reaction Co(CH3CH(CH2)CH3)Cl* → CoCl* + CH3CH(CH2)CH3* on Al/Co-terminated CoAl(110)
functional: rev-vdW-DF2
Co-C distance in the transition state (breaking bond): 2.41 Å
magnitude of the transition state's imaginary frequency (rigid slab): 87 cm-1
net Bader charge on the adsorbate in the transition state: -0.77 e
zero-point correction to the forward barrier: -0.01 eV